DFT results

Ge3Ru8SnTi4 (space group Pm-3m) by DFT (PBEsol) → mixing enthalpy with respect to Fm-3m TiRu2Ge and Fm-3m TiRu2Sn 11.62 meV per atom
GeRu4SnTi2 (space group P4/mmm) by RPA@r²SCAN → mixing enthalpy with respect to Fm-3m TiRu2Ge and Fm-3m TiRu2Sn 11.73 meV per atom
GeRu8Sn3Ti4 (space group Pm-3m) by SOGGA (remark: doubtful: it includes the strain energy of another functional's geometry) → mixing enthalpy with respect to Fm-3m TiRu2Ge and Fm-3m TiRu2Sn 9.859 meV per atom